Computed values

Calculations on Ti4MoNi3 (space group Cmmm) with r²SCAN yield a ΔHf of -0.31 eV per atom.

With r²SCAN, we obtain for tetragonal Hf1 Nb2 O5 (space group I-4m2) a ΔHf of -2.97 eV per atom.

Calculations on trigonal As2 Ba1 Fe1 Pd1 (space group P3m1) with r²SCAN yield a ΔHf of -0.63 eV per atom.

Calculations on tetragonal Cr1 Ga1 O3 P1 Sr2 (space group P4/nmm) with r²SCAN yield a ΔHf of -2.11 eV per atom.